When ScCo3C (Pm-3m) is calculated with DFT (r2SCAN), the bulk modulus is 174 GPa.
When Ba3Lu4O9 (R32) is calculated with DFT (r2SCAN), the bulk modulus is 118 GPa.
When La6Al2CO (Fm-3m) is calculated with DFT (r2SCAN), the bulk modulus is 65 GPa.
We ran DFT (r2SCAN) on NiCu3Al4 (P4/mmm) and found that its bulk modulus is 147 GPa.
We ran DFT (r2SCAN) on Rh5Zn2GeB2 (P4/mbm) and found that its bulk modulus is 227 GPa.
When Cd(C2H6OS)2(SCN)2 (P-1) is calculated with r2SCAN+rVV10, the bulk modulus is 15 GPa.
We ran DFT (r2SCAN) on SmPdZn (P-62m) and found that its bulk modulus is 92 GPa.
We ran r2SCAN+U on K2NaCrF6 (Fm-3m) and found that its bulk modulus is 52 GPa.